First-principles data

Calculations on a free-standing (001) film of 6 cation layers cut from polar orthorhombic (Pca21) Hf0.5Zr0.5O2 (polar axis c, Hf and Zr in alternate planes, 1×2 cell, with 2 × (OH⁻ added on the positive face and H⁺ added on the negative face), doped with 2 Nd for Hf and 1 O vacancy per 53 Å² cell, dopants in the middle layers) with r2SCAN+rVV10 (remark: not checked against measurements; the doped film is only metastable; includes a rearrangement of a face) yield a solution energy (taking up hexagonal Nd2O3 and giving off monoclinic HfO2) of 0.037 eV per Nd.